Calculated properties

We ran DD-RSH-CAM on ZnCdMg₄S₆ (P2/m) (under an applied pressure of 8 GPa) and found that its calculated smallest direct gap is 3.422 eV. We ran SCAN+rVV10 on C₅N₄ (R3c) (under +4.5% shear between [11̄00] and [112̄0]) and found that its calculated smallest direct gap is 6.391 eV. When ZrSn2S4Se2 (Cm) (+1.6% uniaxial strain along [010]) is calculated with HSE06+D3, the calculated smallest direct gap is 1.823 eV, the hole mass (harmonic mean over directions) is 0.452 m_e, the energy relative to the unstrained cell is 2.421 meV/atom and the uniaxial stress, positive in tension is 1.785 GPa. When C₂₄H₁₀F₂₄N₁₀Rh₂ (P1̄) (under an applied pressure of 0.5 GPa) is calculated with HISS, the calculated smallest direct gap is 5.290 eV.